First-principles data

tetragonal NiPtS2 (P4/mbm, tetragonal) was studied in r2SCAN+rVV10, where its cell volume per atom equals 16 Å3/atom.
Within DFT-r2SCAN, hexagonal TaSi (P-6m2, hexagonal) is found to have a cell volume per atom of 16 Å3/atom.
tetragonal SrAl2S4 (strontium thioaluminate) (I422, tetragonal) was studied in DFT-r2SCAN, where its cell volume per atom equals 24 Å3/atom.
Within DFT-r2SCAN, orthorhombic Y3Cu4 (Cmcm, orthorhombic) is found to have a cell volume per atom of 20 Å3/atom.
monoclinic CrZrSe3F (C2/m, monoclinic) was studied in r2SCAN+rVV10, where its cell volume per atom equals 21 Å3/atom.
orthorhombic CuSnSbS4 (Pnma, orthorhombic) was studied in r2SCAN+rVV10, where its cell volume per atom equals 22 Å3/atom.
triclinic BaIn2ZrSe6 (P-1, triclinic) was studied in DFT-r2SCAN, where its cell volume per atom equals 32 Å3/atom.
orthorhombic WCoBe (Cmcm, orthorhombic) was studied in DFT-r2SCAN, where its cell volume per atom equals 11 Å3/atom.